Task: estimate the r2SCAN-D4//ωB97X-D3(BJ) result for the gas-phase ion-pair formation e⁻ + TaCl3(OtBu) → TaCl2(OtBu)⁺ + Cl⁻ + e⁻ (remark: not checked against measurements).
Answer: thermochemical threshold energy at 0 K 7.37 eV

Task: estimate the r2SCAN-D4//ωB97X-D3(BJ) result for the gas-phase dissociative electron attachment e⁻ + MoBr2(CO) → MoBr2⁻ + CO (remark: not checked against measurements).
Answer: thermochemical threshold energy at 0 K -1.20 eV

Q: What does B2GP-PLYP-D3(BJ)//ωB97X-D3(BJ) give for the gas-phase dissociative electron attachment e⁻ + InEtCl2 → InCl2 + C2H5⁻ (remark: not checked against measurements)?
A: The thermochemical threshold energy at 0 K is 2.79 eV.

Task: estimate the r2SCAN-D4//ωB97X-D3(BJ) result for the gas-phase ion-pair formation e⁻ + BH2(NEtMe) → BH2⁻ + NEtMe⁺ (rearranged) + e⁻ (remark: not checked against measurements; a ground state's spin is unsure).
Answer: thermochemical threshold energy at 0 K 10.16 eV

Task: estimate the B2GP-PLYP-D3(BJ)//ωB97X-D3(BJ) result for the gas-phase dissociative ionization e⁻ + BMe(NMe2)2 → B(NMe2)2 + CH3⁺ + 2 e⁻ (remark: not checked against measurements).
Answer: thermochemical threshold energy at 0 K 13.95 eV

Task: estimate the B2GP-PLYP-D3(BJ)//ωB97X-D3(BJ) result for the gas-phase dissociative electron attachment e⁻ + Y(EtCp)3 → Y(EtCp)2 + EtCp⁻ (remark: not checked against measurements).
Answer: thermochemical threshold energy at 0 K 2.53 eV

Task: estimate the ωB97M-V//ωB97X-D3(BJ) result for the gas-phase dissociative ionization e⁻ + SiMe(SiH3) → SiMe⁺ + SiH3 + 2 e⁻ (remark: not checked against measurements).
Answer: thermochemical threshold energy at 0 K 9.42 eV

Q: What does B2GP-PLYP-D3(BJ)//ωB97X-D3(BJ) give for the gas-phase ion-pair formation e⁻ + MoCpH2 → MoCpH⁺ + H⁻ + e⁻ (remark: not checked against measurements)?
A: The thermochemical threshold energy at 0 K is 8.48 eV.

Q: What does ωB97M-V//ωB97X-D3(BJ) give for the gas-phase dissociative ionization e⁻ + WO2(OH)(OtBu) → WO(OH)(OtBu) + O⁺ + 2 e⁻ (remark: not checked against measurements)?
A: The thermochemical threshold energy at 0 K is 20.58 eV.

Q: What does B2GP-PLYP-D3(BJ)//ωB97X-D3(BJ) give for the loss of Br⁻ from B2Br4 on gas-phase electron attachment to leave neutral BBr2BBr (parent molecule: diboron tetrabromide) (remark: not checked against measurements)?
A: The thermochemical threshold energy at 0 K is 0.65 eV.

Task: estimate the CCSD(T)//ωB97X-D3(BJ) result for the ionizing collision of an electron with a free GeF2I2 molecule producing GeFI2 + F⁺ + 2e (remark: not checked against measurements).
Answer: thermochemical threshold energy at 0 K 22.38 eV

Q: What does ωB97M-V//ωB97X-D3(BJ) give for the gas-phase ion-pair formation e⁻ + PMe3 → PMe2⁺ + CH3⁻ + e⁻ (remark: not checked against measurements)?
A: The thermochemical threshold energy at 0 K is 10.86 eV.